We ran r²SCAN on C1 La1 Mo1 Si2 W1 [Pmmm, #47] and found that its volume is 16.4 Å³ per atom.
We ran r²SCAN on Y2FeAl3 [P63/mmc] and found that its plasma frequency is 2.11 eV, its rms Fermi velocity is 2.21 ×10⁵ m/s, its resistivity times mean free path is 27.0 ×10⁻¹⁶ Ω m², its lowest plasma frequency is 2.00 eV, its highest plasma frequency is 2.33 eV and its resistivity times mean free path along best axis is 20.1 ×10⁻¹⁶ Ω m².
When Mg2NiZn2 [Ibam] is calculated with r²SCAN, the quadrupole coupling size (Ni) is 16.8 MHz, the highest NQR line (Ni) is 8.52 MHz, the field gradient Vzz (Zn) is -3.37 ×10²¹ V/m², the field gradient's asymmetry (Zn) is 0.10, the quadrupole coupling size (Zn) is 9.95 MHz and the highest NQR line (Zn) is 2.98 MHz.
When Ca1 Si1 Zn1 [P6_3/mmc, #194] is calculated with r²SCAN, the resistivity times mean free path along worst axis is 94.1 ×10⁻¹⁶ Ω m².
When Cu1 Pt5 Y6 [Immm, #71] is calculated with r²SCAN, the states at Fermi level with spin-orbit coupling is 0.59 per eV per atom and the cohesive energy with spin-orbit coupling is 5.60 eV/atom.
When Ba2Ga6O11 [Pnnm] is calculated with r²SCAN, the mean Bader charge (Ba) is 1.64 e, the mean Bader charge (Ga) is 1.94 e and the mean Bader charge (O) is -1.36 e.
When Ag1 Cu2 Ni1 Sc4 [R-3m, #166] is calculated with r²SCAN, the states at the Fermi level is 0.69 per eV per atom.
We ran r²SCAN on Co1 La2 [C2/m, #12] and found that its mean Bader charge (La) is 0.66 e and its mean Bader charge (Co) is -1.32 e.
When Ba1 F8 K2 Np1 [I-4m2, #119] is calculated with r2SCAN+U, the magnetisation is 0.17 T.
When F6 In1 Sn1 V1 [P1, #1] is calculated with r2SCAN+U+rVV10, the hole mass within layers is 3.5 m_e, the hole density of states mass is 4.5 m_e, the effective density of valence states at 300 K is 2.4e+20 per cm³, the distance to the next valence band of its spin is 0.16 eV and the distance to the valence top of the other spin is 0.37 eV.
When Ge2 Tc4 Th1 [Cmmm, #65] is calculated with r²SCAN, the unscreened plasma energy of free electrons is 3.04 eV, the least unscreened plasma energy over polarisations is 1.92 eV, the lowest plasmon is 15.71 eV, the sunlight absorbed by an opaque piece is 45 %, the daylight through a 10 nm film is 14 % and the width of hyperbolic range is 0.00 eV.
We ran r²SCAN on Hf6 Si1 Sn2 [P-62m, #189] and found that its plasma frequency is 2.90 eV, its rms Fermi velocity is 4.50 ×10⁵ m/s, its resistivity times mean free path is 26.3 ×10⁻¹⁶ Ω m², its lowest plasma frequency is 1.81 eV, its highest plasma frequency is 4.33 eV and its resistivity times mean free path along best axis is 11.6 ×10⁻¹⁶ Ω m².